First-principles data

crystal & space group & system & method & remark & thermopower at 900 K for a doping level of 1e+18 cm⁻³ [μV/K] & thermopower at 900 K for a doping level of 1e+19 cm⁻³ [μV/K] & thermopower at 900 K for a doping level of 1e+20 cm⁻³ [μV/K] \\
\hline
Cu$_2$CdGeTe$_2$Se$_2$ & #5 & CB electrons & r2SCAN with spin–orbit coupling & The undoped crystal's own electrons and holes change the coefficient by 10 μV/K or more up to 10¹⁹ per cm³ at 600 K and up to 10¹⁹ at 900 K, and the second set's often at heavier doping and lower temperature too. Those values hang on the gap, and on giving electrons and holes the same relaxation time. r2SCAN usually makes a gap too narrow. HSE06 gives these bands a gap of 0.69 eV & -103 & -156 & -157 \\